BaCaCdAsBi (#36), (110) slab, slab thickness = 8.9 Å by r2SCAN meta-GGA → surface formation energy 0.70 J m⁻²
Ir5CoAl4 intermetallic, slab model of the (110) surface, approx. thickness 8 Å, Ni instead of the outermost Co by HISS (remark: doubtful: the cells may be in different spin or electronic states, so their differences needn't come from the stated change) → electron spin polarization in an energy window around E_F 10.83 %, maximum local spin moment 2.366 μ_B
V2FeGa intermetallic (#40), (110) slab, slab thickness = 3.7 Å by HSE06 hybrid DFT → DOS near E_F (about ±0.2 eV) 0.430 states/eV per atom
yttrium tantalum nitride YTaN2 (#62), (010) slab, slab thickness = 8.0 Å by r2SCAN+SOC → DOS near E_F (about ±0.2 eV) 0.356 states/eV per atom
stannite ZnCu2GeS4 (#121), germanium-site tungsten (WGe), 1-in-4 replacement by HSE06 hybrid DFT → theoretical widest DOS gap near the Fermi level E_F 0.960 eV, theoretical highest occupied to lowest unoccupied eigenvalue gap 0.960 eV, total spin moment per cell 2 μ_B; vs expt.: undoped ZnCu2GeS4 (stannite, I-42m): band gap = 2.25 eV (300 K, direct)
AuCu4 intermetallic (#139), (110) slab, slab thickness = 3.8 Å by EAM (force field) → surface formation energy 1.45 J m⁻²; vs expt.: Cu0.8Au0.2 (alloy): mean surface energy = 1.16 J/m² (1123 K)
Heusler AlPd2Hf (#225), (110) slab, slab thickness = 9.0 Å by AM05 (remark: doubtful: it includes the strain energy of another functional's geometry) → surface formation energy 1.78 J m⁻²
BaGa2Al4 (Cmmm) by MACE-MPA-0 (machine-learned potential) → lowest zone-center optical phonon frequency (negative if imaginary) -41.45 1/cm
KCsSiH6 (#216) by HSE06 hybrid DFT → volume per atom 15.6 Å³/atom
LaPd2Al4Si (P4/nmm), Ga substituting for Si, 1 in 4 by HSE06 hybrid DFT → substitution energy E_sub 0.35 eV
Pd2In3 intermetallic (#164), palladium-site niobium (NbPd), 16.7% Nb doping by r2SCAN meta-GGA → DOS near E_F (about ±0.4 eV) 0.429 states/eV per atom
iron silicide Fe3Si (#225), silicon-site ruthenium (RuSi), 1-in-8 replacement by r2SCAN+rVV10 → DOS near E_F (about ±0.4 eV) 0.745 states/eV per atom, electron spin polarization in an energy window around E_F -39.93 %, total spin moment per cell 55 μ_B, maximum local spin moment 2.672 μ_B
CaAg2In intermetallic (#225) by r2SCAN meta-GGA → volume per atom 21.5 Å³/atom
LiBaBi intermetallic (#129), (100) slab, slab thickness = 12.4 Å by r2SCAN meta-GGA (remark: doubtful: it includes the strain energy of another functional's geometry) → surface formation energy 0.57 J m⁻²
neptunium hydride NpH2 (#225) by HSE06 hybrid DFT (remark: not the ground state) → theoretical electronic band gap 0.00 eV
SrH4O2I2 (#12), iodine-site tellurium (TeI), 1-in-6 replacement by HSE06 hybrid DFT → unit-cell edge length a 11.09 angstrom, unit-cell parameter b 9.613 angstrom, lattice parameter c 4.870 angstrom, average of the 2 shortest interatomic distances from the doping site 2.721 angstrom, ΔV_atom/V_atom 0.627 %
scandium sulfide Sc6S5 (#12), (110) slab, slab thickness = 15.5 Å by r2SCAN meta-GGA → theoretical electronic band gap 0.00 eV
barium copper oxide BaCu2O2 (#141), copper-site nickel (NiCu), 1-in-12 replacement by CAM-B3LYP → theoretical widest DOS gap near the Fermi level E_F 5.458 eV, theoretical highest occupied to lowest unoccupied eigenvalue gap 5.458 eV, total spin moment per cell 1 μ_B, maximum local spin moment 0.946 μ_B
RuS (P4/nmm) by optB88-vdW → DOS near E_F (about ±0.2 eV) 0.318 states/eV per atom, ⟨v_F⟩ 4.933 10⁵ m/s
V2W (P63/mmc), (10-10) surface, 8.5 Å film by GGA-PBEsol → work function φ 4.56 eV
Ti3CoZn2 intermetallic (#123), (110) slab, slab thickness = 8.5 Å by PBEsol+DMFT → theoretical electronic band gap 0.00 eV
Rb2K2HgP2 (R-3m), Al substituting for Hg, 1 in 4 by Hartree-Fock (remark: doubtful) → total spin moment per cell 1 μ_B
CaSn2Te3 (P-3m1), (11-20) surface, 11.1 Å film by HSE06 hybrid DFT → theoretical electronic band gap 0.77 eV
CaScZnGa intermetallic (#216) by r2SCAN+SOC → DOS near E_F (about ±0.2 eV) 0.460 states/eV per atom, ⟨v_F⟩ 4.873 10⁵ m/s